DFT results

Compound, Case, Theory, Remark, "Electronic adsorption energy ΔE_ads, exothermic negative [eV]"
Mo(NtBu)2(NMe2)2 adsorbed on amorphous SiO2 with 4.1 OH per nm², associative (non-dissociative) adsorption at 0.34 nm⁻², HSE06-D3//r²SCAN+rVV10, "the same calculation in r2SCAN+rVV10 missed its lab check; one small patch, and a learned potential made the glass; the surface is metastable, as it has a lower form; at best metastable, as a reacted form is lower in r2SCAN+rVV10", -1.38